Computed values

Calculations on the random-alloy phase of SnTe₀.₀₄₂O₁.₉₅₈ [#136] with r2SCAN yield a volume of 12.4 Å³ per atom.
Calculations on the (110) facet of iridium germanide Ir₃Ge₇ [#229] (terminated by half a plane of Ge, with IrGe beneath) with r2SCAN yield a work function φ of 4.46 eV.
With HSE06, we obtain for an oxygen monovacancy in calcium cadmium oxide Ca₉CdO₁₀ [#12] (site 8j at 0.25 0.1 0.25) (remark: further charges may be stable) a (2+/+) defect level above the top of the valence band of 2.27 eV, a (2+/+) defect level below the bottom of the conduction band of 2.82 eV, a (+/0) defect level above the top of the valence band of 2.94 eV and a (+/0) defect level below the bottom of the conduction band of 2.15 eV.
Calculations on Ca vacancy in SrCa3Hf4O12 [Pm] (site 1b at 0.5 0.5 0.41, in the growth that favours it most) with r2SCAN with HSE06 band edges yield a ΔE_f(q = +4) with the Fermi energy at the VBM of 1.04 eV, a ΔE_f(q = +2) with the Fermi energy at the VBM of 1.68 eV, a ΔE_f(q = +1) with the Fermi energy at the VBM of 2.90 eV, a ΔE_f(q = 0) with the Fermi energy at the VBM of 4.21 eV, a ΔE_f(q = -1) with the Fermi energy at the VBM of 4.85 eV and a ΔE_f(q = -2) with the Fermi energy at the VBM of 6.19 eV.
Calculations on molybdenum incorporated on the arsenic sublattice in PbCsAsO₄ [#11] (in the growth that favours it most) with r2SCAN with HSE06 band edges (remark: further charges may be stable) yield a formation energy with the Fermi level at midgap of 0.51 eV.
Calculations on the Be (0001) surface [#194] (Be-terminated, with Be beneath) with r2SCAN yield a surface formation energy of 1.80 J m-2. Measurements on Be (hcp, P63/mmc) find a mean surface energy of 1 J/m².
With HSE06, we obtain for the (010) surface of marcasite-type RuAs2 [Pnnm] (ending in As over Ru, from the bulk band edges) an electron affinity (EA) of 4.86 eV.
Calculations on the (112) facet of Ba-Ag-In-Sn compound Ba₂Ag₄In₃Sn [#115] (In-terminated, with Ag beneath) with r2SCAN yield an outward relaxation of surface In atoms relative to the slab center of -0.13 Å.
With HSE06, we obtain for an oxygen monovacancy neighboring calcium incorporated on the zirconium sublattice in m-ZrO₂ (remark: the host may rearrange around Ca_Zr–v_O(+2); a lower state of Ca_Zr–v_O(+2) may be missing) a metastable (2+/+) defect level above the top of the valence band of 1.34 eV and a metastable (2+/+) defect level below the bottom of the conduction band of 3.87 eV.
With r2SCAN, we obtain for the (110) facet of copper indium sulfide CuInS₂ [#33] (CuS-terminated, with S beneath, from the bulk band edges) a VBM depth below vacuum of 5.53 eV. When CuInS2 (I-42d) is measured, the ionisation energy is 5.05 eV.
With r2SCAN, we obtain for the (130) facet of yttrium aluminum germanide YAlGe [#63] (Ge-terminated, with Y beneath) a surface formation energy of 0.98 J m-2.
Calculations on the (100) facet of aluminum germanide Al₈Ge [#139] (terminated by half a plane of Al₂Ge, with 3 Al beneath) with r2SCAN yield a work function φ of 4.23 eV.